Computed values

| formula | case | method | remark | result |
|---|---|---|---|---|
| AlH(CH₃)₂Br(ads) → Al(CH₃)₂Br(ads) + H(ads) on Al-terminated γ-TiAl(110) | - | rev-vdW-DF2 | the saddle has no imaginary mode on a rigid slab | Al–H distance in the transition state, breaking bond 2.05 Å; net adsorbate charge at the transition state from Bader analysis -1.72 e; ΔZPE‡ (forward) 0.00 eV |
| gas-phase reaction e + Ni(O₂CH) → Ni⁺ + O₂CH + 2e | - | PBE0-D3(BJ)//ωB97X-D3(BJ) | not checked against measurements | thermochemical reaction threshold ΔE(0 K) 11.68 eV |
| amorphous SiO2 with 2.1 OSiMe3 and 2.1 OH per nm² | surface C atom (bonded to 3 H, and to C of the adsorbate; 0.4 Å above the adsorbate-free surface's top heavy atom) beside reacted HCOOH (turned into C2H5O2 (with CH3 from the slab, on Si)), surface coverage 0.69 nm⁻² | r2SCAN ΔSCF on r2SCAN+rVV10 geometries | its lab check passed, but had no case like this; one small patch, and a learned potential made the glass; the surface is metastable, as it has a lower form; other products may be lower | C 1s core-electron binding energy (CEBE) from the adsorbate-free substrate's vacuum level on a scale anchored to one measured line 289.68 eV |
| adsorbate-free Ir (111) facet | surface Ir atom (bonded to 9 Ir, and to F of the adsorbate; level with the adsorbate-free surface's top heavy atom; one of 3 alike) beside reacted ClF3 (split into Cl (on Ir) and 3 × F (on Ir)), surface coverage 0.98 nm⁻² | PBEsol ΔSCF on r2SCAN+rVV10 geometries | its lab check passed, but had no case like this; other products may be lower | Ir 4f7/2 XPS peak position on a Fermi-referenced binding-energy scale calibrated with one measured line 60.95 eV; iridium 4f7/2 core-electron binding energy shift (ΔCEBE) from the same level in the substrate 0.14 eV |
| gas-phase reaction e + TeCl(SH) → SH⁺ + TeCl + 2e | - | B2GP-PLYP-D3(BJ)//ωB97X-D3(BJ) | not checked against measurements | thermochemical reaction threshold ΔE(0 K) 12.47 eV |
| gaseous GeEt3Cl | name: chlorotriethylgermane | B2GP-PLYP-D3(BJ)//ωB97X-D3(BJ) | not checked against measurements; the ion is at best metastable | anion vertical detachment energy 1.89 eV |
| the reaction SiH2Cl2* → SiH2Cl* + Cl* on Sc/Si-terminated ScSi(010) (axes c < a < b) | - | r2SCAN+rVV10//rev-vdW-DF2 | the same calculation in rev-vdW-DF2 missed its lab check; it probably has a faster way to split; no saddle was found on the path | proposed-path barrier height above the adsorbed initial state 0.00 eV; apparent barrier along the proposed path, referenced to the gas-phase reactant -2.38 eV |
| SiMeCl3 adsorbed on bare Si(100), with buckled dimers (p(2×2)) | coverage 0.85 per nm², intact | r2SCAN+rVV10 | at best metastable, as a reacted form is lower in r2SCAN+rVV10 | d_min(Cl_ads···Si_surf), nonbonded 3.02 Å; largest-magnitude change in Si-Cl bond length on adsorption (signed) 0.027 Å; largest-magnitude change in Si-C bond length on adsorption (signed) -0.006 Å; largest-magnitude change in C-H bond length on adsorption (signed) 0.001 Å |
| amorphous In-Ga-Zn-O (In:Ga:Zn = 10:1:1) | O atom (bonded to 3 In; 2.83 Å from the defect) at an O vacancy (charge +2; the missing O was bonded to 3 In; nearest metals In at 2.3 Å, In at 2.3 Å, In at 2.5 Å, In at 3.1 Å and In at 3.2 Å) | r2SCAN | not checked against measurements; a learned potential made the glass; without the cell's charged background, about 0.2 eV higher per unit of positive charge; with the core hole its sign may differ | initial-state O 1s binding energy relative to the average for oxygen in the defect-free film 0.53 eV; initial-state O 1s core-level binding energy shift relative to the same atom in the defect-free structure 0.01 eV |
| Cp adsorbed on Co/Si-terminated CoSi(100) | - | r2SCAN+rVV10//rev-vdW-DF2 | the same calculation in rev-vdW-DF2 missed its lab check; the slab's lower magnetic state isn't used | formation energy referenced to gas-phase CH₄ and H₂ 5.42 eV |
| amorphous ZrO2 on amorphous Al2O3 | O atom (bonded to 1 Al at 1.82 Å and 2 Zr at 2.05 to 2.18 Å; 1.7 Å from the defect's centre; 1.3 Å into the amorphous ZrO2 from the interface) at an O vacancy (charge +1; spin moment 1 μB; 1.7 Å into the amorphous ZrO2 from the interface) in a stack | r2SCAN ΔSCF on HSE06 geometries | atoms' shifts narrowly missed their lab check; one small model of the interface; the mean of any spin-split line; includes a wider rearrangement of the stack; the carrier is trapped on other atoms nearby | EB(O 1s, with defect) − EB(O 1s, same atom without defect) -0.21 eV |
| the gas-phase dissociative electron attachment e⁻ + Et2S2 → CH3CH2SSCH2CH2⁻ (as loosely held pieces) + H | parent molecule: diethyl disulfide | r2SCAN-D4//ωB97X-D3(BJ) | not checked against measurements | thermochemical reaction threshold ΔE(0 K) 2.13 eV |
| gaseous Al(CH3CH(CH2)CH3)I2 | - | PBE0-D3(BJ) | - | central Al to ligand C bond distance 1.945 Å; central Al to ligand I bond distance 2.472 Å; IAO partial charge of the central Al atom 0.69 e; q(Al) from Bader analysis, central atom 2.18 e |
| gaseous SnI2 | name: tin diiodide | ωB97X-D3(BJ) | - | charge on the Sn atom from Hirshfeld population analysis (HPA) 0.35 e; Hirshfeld partial charge on each iodine atom -0.17 e |
| gas-phase reaction Al(iPr)Cl2 → AlCl2 + iPr | - | CCSD(T)//PBE0-D3(BJ) | not checked against measurements | reaction enthalpy for bond cleavage at 298 K 309.0 kJ/mol |
| gaseous HfCp2Cl2 | name: dichlorobis(cyclopentadienyl)hafnium | binary-encounter-Bethe (BEB) theory on Hartree-Fock orbitals with an ωB97M-V threshold | not checked against measurements; Hartree-Fock's electronic state may differ from DFT's | total EI cross section (70 eV) 30.6 Å²; total EI cross section (100 eV) 29.7 Å²; total EI cross section (200 eV) 23.4 Å²; total EI cross section (500 eV) 13.7 Å²; total EI cross section (1000 eV) 8.28 Å² |